Simulation summary

DFT-r2SCAN run on TiAu4 (I4/mmm) (remark: doubtful: it relaxed to a cell whose proportions differ from the given one's by over 8%) finished: atomic volume = 18.5 Å³/atom
r²SCAN+SOC run on Ga2AlBN4 (P3m1) finished: atomic volume = 9.8 Å³/atom
r²SCAN+rVV10 run on TiSn3S8 (P2/m, No. 10) finished: atomic volume = 22.3 Å³/atom
DFT-HSE06 run on ordered Cs0.5Rb0.5HBr2 (I422, No. 97) finished: atomic volume = 34.2 Å³/atom